Simulation summary

We ran DSH on the point defect v_Ti^{×} (site 1 of 2) in ordered Zr0.25Ti0.75O2 in No. 115 (48-atom cell) (remark: doubtful) and found that its theoretical max. energy gap near E_F is 1.450 eV.
When the point defect v_Sn^{×} (site 4 of 4) in Sn4GeSi9 in No. 8 (42-atom cell, from the pure elements) is calculated with PBEsol (remark: doubtful: a label or description may not fit the structure that was computed), the defect formation enthalpy ΔH_f is 1.52 eV.
When the point defect O_S in a sheet of BiSF (14.3% O) is calculated with HSE06 (remark: doubtful), the CBM depth below vacuum is 4.86 eV.
When a (1 1 0)-oriented surface of HfIr2Zn in No. 225 (8.8 Å film) is calculated with PBEsol, the theoretical E_g is 0.00 eV.
When VCrRu10 in No. 1 is calculated with r²SCAN, the average volume per atom is 13.4 A^3/atom.
We ran r2SCAN+SOC on YSc2InN in No. 10 and found that its D(E) averaged from about 0.4 eV below to about 0.4 eV above E_F is 0.472 states/eV per atom.
When the point defect Va_V^{×} (site 3 of 5) in V12Al3Ge in No. 47 (32-atom cell, from the pure elements) is calculated with optB88-vdW (remark: doubtful: it includes the strain energy of another functional's geometry), the defect formation enthalpy ΔH_f is 2.19 eV.
We ran HSE06 on La7LuSi8O28 in No. 1 and found that its theoretical E_g is 6.22 eV.